Calculated properties

When a F interstitial (Fᵢ) in tetragonal Ta₃B₂ [P4/mbm, #127] is calculated with r²SCAN, the binding energy of one added F atom is -1.31 eV, the volume that one added F atom takes up is 11.1 Å³ and the change of the cell's net moment with one F atom added is 0.00 μB. We ran r²SCAN on a (101̄1)-oriented surface of hexagonal KPt₃Ga₂ [P6/mmm, #191] and found that its work function is 4.00 eV.